1. AgTeS (Cc): r2SCAN meta-GGA density 5.57 g/cm³, energy above competing phases 61 meV/atom, cohesive energy 2.71 eV/atom
2. AgAuF$_{4}$ (I4/mcm): HSE06 hybrid DFT formation energy -1.19 eV per atom